Computed values

PBEsol+DMFT run on FeB (iron boride) in Cmcm, No. 63, ε_biax = +2.4% in the (001) plane finished: largest long-lived d-shell local moment in the paramagnetic state = 1.083 Bohr magnetons, max. d-shell μ_inst = 1.980 Bohr magnetons, quasiparticle mass renormalization = 2.936
PBEsol+DMFT run on YNiSi (yttrium nickel silicide) in P6_3/mmc, No. 194 finished: largest long-lived d-shell local moment in the paramagnetic state = 0.074 Bohr magnetons, max. d-shell μ_inst = 0.999 Bohr magnetons, quasiparticle mass renormalization = 1.153
PBEsol+DMFT run on YTiNO2 in I212121 finished: largest long-lived d-shell local moment in the paramagnetic state = 0.039 Bohr magnetons, max. d-shell μ_inst = 1.258 Bohr magnetons
PBEsol+DMFT run on NiSi (nickel silicide) in Pmmn, No. 59, applied [010]–[100] shear of +4.5% finished: largest long-lived d-shell local moment in the paramagnetic state = 0.000 Bohr magnetons, max. d-shell μ_inst = 0.967 Bohr magnetons, quasiparticle mass renormalization = 1.113
PBEsol+DMFT run on ZrTiAl6 in P-6m2 finished: largest long-lived d-shell local moment in the paramagnetic state = 0.196 Bohr magnetons, max. d-shell μ_inst = 1.674 Bohr magnetons, quasiparticle mass renormalization = 1.072
PBEsol+DMFT run on Ru-Ir compound Ru2Ir in P-6m2, No. 187 finished: largest long-lived d-shell local moment in the paramagnetic state = 0.110 Bohr magnetons, max. d-shell μ_inst = 1.585 Bohr magnetons, quasiparticle mass renormalization = 1.124
PBEsol+DMFT run on Y-Co-Pd compound Y3Co2Pd in P4/mmm, No. 123 finished: largest long-lived d-shell local moment in the paramagnetic state = 0.517 Bohr magnetons, max. d-shell μ_inst = 1.506 Bohr magnetons, quasiparticle mass renormalization = 1.905
PBEsol+DMFT run on Ir-Ni compound IrNi3 in Pm-3m, No. 221 finished: largest long-lived d-shell local moment in the paramagnetic state = 0.177 Bohr magnetons, max. d-shell μ_inst = 1.065 Bohr magnetons, quasiparticle mass renormalization = 1.508
PBEsol+DMFT run on Mn-Cu-Al compound MnCu2Al in Fm-3m, No. 225, lattice parameters set to MnNi2Al values finished: largest long-lived d-shell local moment in the paramagnetic state = 3.138 Bohr magnetons, max. d-shell μ_inst = 3.352 Bohr magnetons
PBEsol+DMFT run on NbB4 in P63/mmc finished: largest long-lived d-shell local moment in the paramagnetic state = 0.090 Bohr magnetons, max. d-shell μ_inst = 1.690 Bohr magnetons, quasiparticle mass renormalization = 1.060
PBEsol+DMFT run on VWTi2Si4 (vanadium tungsten titanium silicide) in Pmm2, No. 25 finished: largest long-lived d-shell local moment in the paramagnetic state = 0.285 Bohr magnetons, max. d-shell μ_inst = 1.887 Bohr magnetons, quasiparticle mass renormalization = 1.191
PBEsol+DMFT run on Li3Cr2MoO6 (lithium chromium molybdenum oxide) in C2/m, No. 12 finished: largest long-lived d-shell local moment in the paramagnetic state = 2.837 Bohr magnetons, max. d-shell μ_inst = 2.988 Bohr magnetons
PBEsol+DMFT run on CdI2-type NiO2 finished: largest long-lived d-shell local moment in the paramagnetic state = 0.000 Bohr magnetons, max. d-shell μ_inst = 1.191 Bohr magnetons
PBEsol+DMFT run on V2ReCuAs2 (vanadium rhenium copper arsenide) in Imma, No. 74 finished: largest long-lived d-shell local moment in the paramagnetic state = 0.170 Bohr magnetons, max. d-shell μ_inst = 1.829 Bohr magnetons, quasiparticle mass renormalization = 1.175
PBEsol+DMFT run on Ta2NbAsP2 in Amm2 finished: largest long-lived d-shell local moment in the paramagnetic state = 0.057 Bohr magnetons, max. d-shell μ_inst = 1.716 Bohr magnetons, quasiparticle mass renormalization = 1.033
PBEsol+DMFT run on Ca-Zr-Ru compound CaZr2Ru2 in I4/mmm, No. 139 finished: largest long-lived d-shell local moment in the paramagnetic state = 0.034 Bohr magnetons, max. d-shell μ_inst = 1.469 Bohr magnetons, quasiparticle mass renormalization = 1.064
PBEsol+DMFT run on Mn-Pb compound MnPb2 in I4/mcm, No. 140 finished: largest long-lived d-shell local moment in the paramagnetic state = 3.612 Bohr magnetons, max. d-shell μ_inst = 3.731 Bohr magnetons
PBEsol+DMFT run on ScMn2Si2 (scandium manganese silicide) in I4/mmm, No. 139 finished: largest long-lived d-shell local moment in the paramagnetic state = 1.713 Bohr magnetons, max. d-shell μ_inst = 2.467 Bohr magnetons
PBEsol+DMFT run on YMo2Al4 in I4/mmm finished: largest long-lived d-shell local moment in the paramagnetic state = 0.143 Bohr magnetons, max. d-shell μ_inst = 1.753 Bohr magnetons, quasiparticle mass renormalization = 1.109
PBEsol+DMFT run on B2 RuAl finished: largest long-lived d-shell local moment in the paramagnetic state = 0.129 Bohr magnetons, max. d-shell μ_inst = 1.407 Bohr magnetons, quasiparticle mass renormalization = 1.205
PBEsol+DMFT run on Ni3C in R-3c, -1% uniaxial strain along [11-20] finished: largest long-lived d-shell local moment in the paramagnetic state = 0.070 Bohr magnetons, max. d-shell μ_inst = 1.051 Bohr magnetons, quasiparticle mass renormalization = 1.347
PBEsol+DMFT run on Ti2GeSi2 in Immm, No. 71 finished: largest long-lived d-shell local moment in the paramagnetic state = 0.081 Bohr magnetons, max. d-shell μ_inst = 1.636 Bohr magnetons, quasiparticle mass renormalization = 1.142
PBEsol+DMFT run on Zr-Ni-Sn compound ZrNi4Sn in F-43m, No. 216 finished: largest long-lived d-shell local moment in the paramagnetic state = 0.111 Bohr magnetons, max. d-shell μ_inst = 1.021 Bohr magnetons, quasiparticle mass renormalization = 1.440
PBEsol+DMFT run on fct CoPt, uniaxially strained by +1% along [001] finished: largest long-lived d-shell local moment in the paramagnetic state = 1.427 Bohr magnetons, max. d-shell μ_inst = 1.857 Bohr magnetons, quasiparticle mass renormalization = 3.346